First-principles data

crystal  symmetry  method  plasma frequency ω_p [eV]  rms electron group velocity at E_F [×10⁵ m/s]  resistivity–mean free path product (ρλ) [×10⁻¹⁶ Ω m²]  smallest intraband plasma frequency [eV]  maximum plasma energy ħω_p [eV]  ρ × λ (best axis) [×10⁻¹⁶ Ω m²]
Ni2B  Pnma  r2SCAN  3.76  2.91  10.7  3.28  4.14  8.88
tetragonal W₅RuPt₄  P4/mmm  r2SCAN  5.34  5.41  11.0  2.98  6.19  8.01
tetragonal LaRu₂GeP  I4mm  r2SCAN  3.92  4.63  17.1  3.14  5.13  10.7
monoclinic LiAc₂PtO₆  P2₁/c  r2SCAN  1.13  1.11  46.7  1.03  1.23  40.2
tetragonal La₂MgRh₄Bi₃  P4̄m2  r2SCAN  2.80  3.61  24.9  2.24  3.04  21.5
monoclinic Ba₅P  C2/m  r2SCAN  1.46  2.49  62.2  1.00  1.86  39.2
tetragonal Rh₄Ga₃Ge  P4/mmm  r2SCAN  5.12  6.29  12.9  4.39  6.33  8.30
monoclinic Ca₄RuIr₂  C2/m  r2SCAN  3.72  6.43  25.3  1.73  5.95  10.5
tetragonal NbNi₈  I4/mmm  r2SCAN  4.07  2.48  9.22  3.97  4.26  8.54
rhombohedral NiCu₆  R3̄m  r2SCAN  6.64  7.44  8.49  6.34  6.79  8.21
trigonal Hf₆O  P3̄1m  r2SCAN  3.12  4.11  21.5  2.51  4.07  13.1
tetragonal BaAuSe₂  P4mm  r²SCAN+rVV10  4.37  10.9  29.8  0.26  5.35  19.9